Computed values

Within DD-RSH-CAM, a neutral gold vacancy in K₂AuAgO₄ in Amm2, orthorhombic (32 atoms/cell) is found to have a computed gap between filled and empty levels of 2.050 eV, a net spin moment of the cell of 3 μB and a largest spin moment on one atom of 0.917 μB.
Within GGA-PBEsol, a neutral aluminum vacancy (site 3 of 3) in GaAlAs₂ in P3m1, trigonal (36 atoms/cell) is found to have a computed gap between filled and empty levels of 0.000 eV.
Within r²SCAN, SnGe₄Si in P3m1, trigonal is found to have a computed gap between filled and empty levels of 0.000 eV.
Within LDA, a neutral arsenic vacancy in CaAsN in P2₁/m, monoclinic (48 atoms/cell) is found to have a computed gap between filled and empty levels of 0.000 eV.
Within rVV10, a neutral tellurium vacancy (site 7 of 7) in ScGeSb₃Te₇ in P3m1, trigonal (36 atoms/cell) is found to have a computed gap between filled and empty levels of 0.000 eV.
GaAlPSb in Pm, monoclinic was studied in GGA-PBEsol, where its computed gap between filled and empty levels equals 0.000 eV.
A neutral K vacancy (6-fold site) in K2AsHF6 in P1 (30-atom cell) was studied in DD-r²SCANH, where its computed gap between filled and empty levels equals 6.315 eV, its net spin moment of the cell equals 1 μB and its largest spin moment on one atom equals 0.349 μB.
Within LDA, a neutral tungsten vacancy (next to 3 S and 3 Te) in W₂STe₃ in Pmn2₁, orthorhombic (24 atoms/cell) is found to have a computed gap between filled and empty levels of 0.182 eV.
Within HLE17, a substitutional tin impurity at the selenium site (site 1 of 2) in epsilon-gallium selenide (site fraction 1/16) is found to have a computed gap between filled and empty levels of 0.000 eV.
Within HSE, a substitutional arsenic impurity at the bismuth site in Bi₂Sb₂Te₃ in R3̄m, rhombohedral (site fraction 1/8) is found to have a computed gap between filled and empty levels of 0.000 eV.
Within SOGGA, a substitutional sodium impurity at the cadmium site in Cu₂CdGeSSe₃ in P1, triclinic (site fraction 1/5) is found to have a computed gap between filled and empty levels of 0.000 eV.
Within r²SCAN, a substitutional silicon impurity at the arsenic site in LiSeAsS in Cm, monoclinic (with 25% silicon) is found to have a computed gap between filled and empty levels of 0.000 eV.
Within GGA-PBEsol, a neutral phosphorus vacancy in RbCd₄P₂As in R3̄m, rhombohedral (32 atoms/cell) is found to have a computed gap between filled and empty levels of 0.000 eV and a computed widest gap near the Fermi level of 0.202 eV.
Within GGA-PBEsol, a substitutional silicon impurity at the germanium site (site 1 of 2) in CuGe₂As₃ in Cc, monoclinic (site fraction 1/12) is found to have a computed gap between filled and empty levels of 0.000 eV.
Within LDA, YSb₇ in Pm, monoclinic (widely separated impurity pair) is found to have a computed gap between filled and empty levels of 0.000 eV.
A substitutional germanium impurity at the gallium site (site 2 of 7) in InGa₇As₈ in Pm, monoclinic (site fraction 1/14) was studied in LDA, where its computed gap between filled and empty levels equals 0.000 eV.